First-principles data

Ca2Mg2Cu in R-3m, (11-20) surface, 5.2 Å film
functional: DFT (PBEsol)
γ_surf: 0.65 J/m²

Cd3HgSSe3 in Amm2
functional: DFT (PBEsol)
bulk modulus K: 55 GPa

anatase TiO2 in I41/amd, Se substituting for O, 1 in 20
functional: HSE06 hybrid DFT
cell length c: 9.613 Å
average distance from the dopant site to its 3 nearest neighbors: 2.409 Å
relative change in volume per atom: 5.842 %

Na2AgAuTe2(11-20) surface in P-6m2, 7.0 Å thick
functional: HSE06 hybrid DFT
EA: 3.30 eV

Au2AgIn2Sn in P-4m2, Pd substituting for Sn, 1 in 4
functional: HSE06 hybrid DFT
remark: doubtful
substitution energy: -0.18 eV

RbInP(010) surface in C2/m, 10.4 Å thick
functional: optB88-vdW
EA: 2.50 eV

BaSrSiO4 in P21/m, neutral Sr monovacancy (V_Sr), 28-atom cell, μ_i = μ_i(pure element)
functional: DFT (PBEsol)
formation energy E_f: 8.72 eV

ScMoO2(10-10) surface in R-3m, 3.5 Å thick
functional: HISS
calculated band gap E_g: 0.00 eV

HfTaSe in P4/nmm
functional: rVV10
calculated band gap E_g: 0.00 eV

CoPS in Pmn21
functional: MACE-MPA-0 (machine-learned potential)
formation energy from the elements: -0.56 eV/atom

IrCuIn4 in Fmmm, neutral In vacancy, 24-atom cell
functional: r²SCAN+SOC
N(E) within ~0.4 eV of E_F: 0.430 states/eV per atom

NiWO4(010) surface in P21/c, 9.3 Å thick
functional: BEEF-vdW
EA: 6.36 eV